When AsBiOSr4 (I4mm, no. 107) (gap: HSE06, wavelength: 589, thickness: 500) is calculated with r2SCAN with spin-orbit coupling, by independent particles and with the shift to HSE06's gap, where absorption reaches 1 per μm, the E(α = 1 μm⁻¹) with SOC is 1.38 eV.